GGA-PBEsol gives Lu2Mn3NiGe4 (space group C222) (remark: without LO-TO splitting) a highest zone-center phonon of 331 cm-1.
CHGNet 0.3.0 (machine-learned potential) predicts that IrAg7 (space group Fm-3m) ((001)-plane biaxial strain: +3%) has a volume of 18 Å³/atom.
GGA-PBEsol predicts that HfGeN2O (space group I4mm) (remark: without LO-TO splitting) has a highest zone-center phonon of 857 cm-1.
MACE-MPA-0 (machine-learned potential) predicts that ordered Mg0.2Hg0.8O (space group I-4) has a formation energy of -0.8 eV/atom.